a two-atom system of uncharged F and Ta in free space (spin-polarized (unrestricted), lowest state found) was studied in scalar-relativistic r2SCAN (remark: spin-contaminated, so the true ground state's may differ), where its net number of unpaired spins (0.9 Å apart) equals 0.00, its net number of unpaired spins (1 Å apart) equals 0.00, its net number of unpaired spins (1.1 Å apart) equals 0.00, its net number of unpaired spins (1.2 Å apart) equals 0.00, its net number of unpaired spins (1.3 Å apart) equals 0.00 and its net number of unpaired spins (1.4 Å apart) equals 0.00. a two-atom system of uncharged Br and I in free space (spin-polarized (unrestricted), lowest state found) was studied in scalar-relativistic r2SCAN, where its net number of unpaired spins (0.3 Å apart) equals 4, its net number of unpaired spins (0.35 Å apart) equals 2, its net number of unpaired spins (0.4 Å apart) equals 2, its net number of unpaired spins (0.45 Å apart) equals 2, its net number of unpaired spins (0.5 Å apart) equals 6 and its net number of unpaired spins (0.6 Å apart) equals 4. Within scalar-relativistic CCSD(T), a two-atom system of uncharged Cu and Ag in free space (spin-polarized (unrestricted), lowest state found) (remark: unlike r2SCAN's) is found to have a net number of unpaired spins (1 Å apart) of 0.00. an isolated pair of neutral P and Fe atoms (lowest electronic state found, spin-unrestricted) was studied in scalar-relativistic r2SCAN, where its net number of unpaired spins (0.2 Å apart) equals 1, its net number of unpaired spins (0.25 Å apart) equals 1, its net number of unpaired spins (0.3 Å apart) equals 1, its net number of unpaired spins (0.35 Å apart) equals 1, its net number of unpaired spins (0.4 Å apart) equals 1 and its net number of unpaired spins (0.45 Å apart) equals 3. Within scalar-relativistic r2SCAN, a two-atom system of uncharged In and Pb in free space (spin-polarized (unrestricted), lowest state found) is found to have a net number of unpaired spins (2.6 Å apart) of 3. a two-atom system of uncharged Na and Re in free space (spin-polarized (unrestricted), lowest state found) was studied in scalar-relativistic r2SCAN, where its net number of unpaired spins (1.2 Å apart) equals 2, its net number of unpaired spins (1.3 Å apart) equals 2, its net number of unpaired spins (1.4 Å apart) equals 2, its net number of unpaired spins (1.5 Å apart) equals 2, its net number of unpaired spins (1.6 Å apart) equals 2 and its net number of unpaired spins (1.8 Å apart) equals 4. Within scalar-relativistic r2SCAN, a two-atom system of uncharged Te and La in free space (spin-polarized (unrestricted), lowest state found) is found to have a net number of unpaired spins (0.8 Å apart) of 3, a net number of unpaired spins (1 Å apart) of 3, a net number of unpaired spins (1.1 Å apart) of 3, a net number of unpaired spins (1.2 Å apart) of 1, a net number of unpaired spins (1.3 Å apart) of 3 and a net number of unpaired spins (1.4 Å apart) of 3. Within scalar-relativistic Hartree-Fock, an isolated pair of neutral Ca and Mo atoms (lowest electronic state found, spin-unrestricted) (remark: unlike r2SCAN's) is found to have a net number of unpaired spins (0.45 Å apart) of 2, a net number of unpaired spins (1.3 Å apart) of 2, a net number of unpaired spins (1.4 Å apart) of 2, a net number of unpaired spins (1.5 Å apart) of 2, a net number of unpaired spins (1.6 Å apart) of 2 and a net number of unpaired spins (1.8 Å apart) of 4. Within scalar-relativistic r2SCAN, a two-atom system of uncharged B and Ti in free space (spin-polarized (unrestricted), lowest state found) is found to have a net number of unpaired spins (0.8 Å apart) of 1, a net number of unpaired spins (0.9 Å apart) of 1, a net number of unpaired spins (1 Å apart) of 1, a net number of unpaired spins (1.1 Å apart) of 1, a net number of unpaired spins (1.2 Å apart) of 1 and a net number of unpaired spins (1.3 Å apart) of 1. a two-atom system of uncharged Y and Tl in free space (spin-polarized (unrestricted), lowest state found) was studied in scalar-relativistic LDA (remark: unlike r2SCAN's), where its net number of unpaired spins (0.7 Å apart) equals 0.00 and its net number of unpaired spins (1.2 Å apart) equals 0.00. a two-atom system of uncharged Nb and Sb in free space (spin-polarized (unrestricted), lowest state found) was studied in scalar-relativistic LDA (remark: unlike r2SCAN's), where its net number of unpaired spins (0.4 Å apart) equals 0.00 and its net number of unpaired spins (0.45 Å apart) equals 0.00. Within scalar-relativistic PBE0, an isolated pair of neutral O and Ca atoms (lowest electronic state found, spin-unrestricted) (remark: unlike r2SCAN's) is found to have a net number of unpaired spins (0.125 Å apart) of 2, a net number of unpaired spins (0.15 Å apart) of 2, a net number of unpaired spins (0.2 Å apart) of 2, a net number of unpaired spins (0.25 Å apart) of 2, a net number of unpaired spins (0.3 Å apart) of 2 and a net number of unpaired spins (0.35 Å apart) of 2. an isolated pair of neutral Ca and As atoms (lowest electronic state found, spin-unrestricted) was studied in scalar-relativistic r2SCAN, where its net number of unpaired spins (1.8 Å apart) equals 1, its net number of unpaired spins (2 Å apart) equals 1, its net number of unpaired spins (2.2 Å apart) equals 1 and its net number of unpaired spins (2.4 Å apart) equals 1. Within scalar-relativistic ωB97M-V, an isolated pair of neutral Lu and Tl atoms (lowest electronic state found, spin-unrestricted) (remark: unlike r2SCAN's) is found to have a net number of unpaired spins (0.6 Å apart) of 0.00, a net number of unpaired spins (0.8 Å apart) of 0.00, a net number of unpaired spins (0.9 Å apart) of 0.00, a net number of unpaired spins (1.2 Å apart) of 2, a net number of unpaired spins (1.3 Å apart) of 2 and a net number of unpaired spins (1.4 Å apart) of 2. a two-atom system of uncharged Al and Si in free space (spin-polarized (unrestricted), lowest state found) was studied in scalar-relativistic r2SCAN, where its net number of unpaired spins (0.125 Å apart) equals 3, its net number of unpaired spins (0.15 Å apart) equals 1, its net number of unpaired spins (0.2 Å apart) equals 1, its net number of unpaired spins (0.25 Å apart) equals 1, its net number of unpaired spins (0.3 Å apart) equals 1 and its net number of unpaired spins (0.45 Å apart) equals 1. Within scalar-relativistic CCSD(T), a two-atom system of uncharged Mn and Y in free space (spin-polarized (unrestricted), lowest state found) (remark: unlike r2SCAN's) is found to have a net number of unpaired spins (0.35 Å apart) of 0.00, a net number of unpaired spins (0.45 Å apart) of 2, a net number of unpaired spins (0.5 Å apart) of 0.00, a net number of unpaired spins (1.5 Å apart) of 0.00 and a net number of unpaired spins (2.2 Å apart) of 4. a two-atom system of uncharged He and Hg in free space (spin-polarized (unrestricted), lowest state found) was studied in scalar-relativistic r2SCAN, where its net number of unpaired spins (0.8 Å apart) equals 0.00, its net number of unpaired spins (0.9 Å apart) equals 0.00, its net number of unpaired spins (1 Å apart) equals 0.00, its net number of unpaired spins (1.1 Å apart) equals 0.00, its net number of unpaired spins (1.2 Å apart) equals 0.00 and its net number of unpaired spins (1.3 Å apart) equals 0.00. a two-atom system of uncharged Fe and La in free space (spin-polarized (unrestricted), lowest state found) was studied in scalar-relativistic r2SCAN, where its net number of unpaired spins (0.7 Å apart) equals 1, its net number of unpaired spins (0.8 Å apart) equals 1, its net number of unpaired spins (0.9 Å apart) equals 1, its net number of unpaired spins (1 Å apart) equals 1, its net number of unpaired spins (1.1 Å apart) equals 1 and its net number of unpaired spins (1.2 Å apart) equals 1. Within scalar-relativistic r2SCAN, a two-atom system of uncharged Y and Pd in free space (spin-polarized (unrestricted), lowest state found) is found to have a net number of unpaired spins (1.4 Å apart) of 1, a net number of unpaired spins (1.5 Å apart) of 1, a net number of unpaired spins (1.6 Å apart) of 1, a net number of unpaired spins (1.8 Å apart) of 1, a net number of unpaired spins (2 Å apart) of 1 and a net number of unpaired spins (2.2 Å apart) of 1. Within scalar-relativistic ωB97M-V, a two-atom system of uncharged Li and K in free space (spin-polarized (unrestricted), lowest state found) (remark: unlike r2SCAN's) is found to have a net number of unpaired spins (0.125 Å apart) of 2. Within scalar-relativistic r2SCAN, a two-atom system of uncharged Pd and Sn in free space (spin-polarized (unrestricted), lowest state found) is found to have a net number of unpaired spins (1.5 Å apart) of 2, a net number of unpaired spins (1.6 Å apart) of 0.00, a net number of unpaired spins (1.8 Å apart) of 0.00, a net number of unpaired spins (2 Å apart) of 0.00 and a net number of unpaired spins (2.2 Å apart) of 0.00. Within scalar-relativistic PBE0, an isolated pair of neutral Se and Hg atoms (lowest electronic state found, spin-unrestricted) (remark: unlike r2SCAN's) is found to have a net number of unpaired spins (0.35 Å apart) of 2 and a net number of unpaired spins (2.4 Å apart) of 0.00. Within scalar-relativistic r2SCAN, a two-atom system of uncharged V and Se in free space (spin-polarized (unrestricted), lowest state found) is found to have a net number of unpaired spins (0.6 Å apart) of 1, a net number of unpaired spins (0.7 Å apart) of 1, a net number of unpaired spins (0.8 Å apart) of 1, a net number of unpaired spins (0.9 Å apart) of 1, a net number of unpaired spins (1 Å apart) of 3 and a net number of unpaired spins (1.1 Å apart) of 5. a two-atom system of uncharged Pd and Bi in free space (spin-polarized (unrestricted), lowest state found) was studied in scalar-relativistic r2SCAN, where its net number of unpaired spins (1.6 Å apart) equals 3, its net number of unpaired spins (1.8 Å apart) equals 1, its net number of unpaired spins (2 Å apart) equals 1, its net number of unpaired spins (2.2 Å apart) equals 1 and its net number of unpaired spins (2.4 Å apart) equals 3. a two-atom system of uncharged V and Rb in free space (spin-polarized (unrestricted), lowest state found) was studied in scalar-relativistic Hartree-Fock (remark: unlike r2SCAN's), where its net number of unpaired spins (2.4 Å apart) equals 4. Within scalar-relativistic MP2, an isolated pair of neutral Ni and Kr atoms (lowest electronic state found, spin-unrestricted) (remark: unlike r2SCAN's) is found to have a net number of unpaired spins (0.5 Å apart) of 0.00. Within scalar-relativistic PBE0, an isolated pair of neutral Ti and Lu atoms (lowest electronic state found, spin-unrestricted) (remark: unlike r2SCAN's) is found to have a net number of unpaired spins (1.8 Å apart) of 1 and a net number of unpaired spins (2 Å apart) of 1. Within scalar-relativistic ωB97M-V, an isolated pair of neutral Ti and V atoms (lowest electronic state found, spin-unrestricted) (remark: unlike r2SCAN's) is found to have a net number of unpaired spins (1.4 Å apart) of 3. Within scalar-relativistic r2SCAN, a two-atom system of uncharged Be and Rb in free space (spin-polarized (unrestricted), lowest state found) is found to have a net number of unpaired spins (0.1 Å apart) of 3, a net number of unpaired spins (0.125 Å apart) of 3, a net number of unpaired spins (0.15 Å apart) of 3, a net number of unpaired spins (0.2 Å apart) of 3, a net number of unpaired spins (0.25 Å apart) of 3 and a net number of unpaired spins (0.3 Å apart) of 3. Within scalar-relativistic r2SCAN, a two-atom system of uncharged Ar and In in free space (spin-polarized (unrestricted), lowest state found) is found to have a net number of unpaired spins (0.6 Å apart) of 1, a net number of unpaired spins (0.7 Å apart) of 1, a net number of unpaired spins (0.8 Å apart) of 1, a net number of unpaired spins (0.9 Å apart) of 1, a net number of unpaired spins (1 Å apart) of 1 and a net number of unpaired spins (1.1 Å apart) of 1. Within scalar-relativistic r2SCAN, a two-atom system of uncharged O and Ne in free space (spin-polarized (unrestricted), lowest state found) is found to have a net number of unpaired spins (1.3 Å apart) of 0.00, a net number of unpaired spins (1.4 Å apart) of 0.00, a net number of unpaired spins (1.5 Å apart) of 2, a net number of unpaired spins (1.6 Å apart) of 2, a net number of unpaired spins (1.8 Å apart) of 2 and a net number of unpaired spins (2 Å apart) of 2. Within scalar-relativistic Hartree-Fock, a two-atom system of uncharged Br and W in free space (spin-polarized (unrestricted), lowest state found) (remark: unlike r2SCAN's) is found to have a net number of unpaired spins (1.4 Å apart) of 3, a net number of unpaired spins (1.5 Å apart) of 3 and a net number of unpaired spins (1.6 Å apart) of 5.